Calculated properties

Cr1 La1 O1 Se2 (C2/m), (0 1 0)-oriented surface, thickness t = 5.8 Å by r2SCAN+rVV10 => ionization potential 3.52 eV
InGa3P2As2 (Cm), (010) surface, 10.0 Å film by HSE06@PBE => ionization potential 5.48 eV
Ca1 F1 Se2 Y1 (P4/nmm), (1 0 0)-oriented surface, thickness t = 4.0 Å by r2SCAN+D3(BJ)-ATM => ionization potential 5.46 eV
In2S3 (R-3c), (11-20) surface, 13.1 Å film by HSE12s => ionization potential 6.94 eV
In1 Nb1 O4 (C2/m), (0 0 1)-oriented surface, thickness t = 13.3 Å by HISS => ionization potential 10.04 eV
Ag1 Rb2 Se4 V1 (Fddd), (1 0 0)-oriented surface, thickness t = 4.4 Å by r²SCAN => ionization potential 4.12 eV
S2 Sn1 Sr1 (P21/m), (1 0 0)-oriented surface, thickness t = 4.2 Å by HISS => ionization potential 5.02 eV
Cd1 O3 Zn2 (I-4m2), (1 0 0)-oriented surface, thickness t = 9.9 Å by vdW-DF3-opt1 => ionization potential 5.82 eV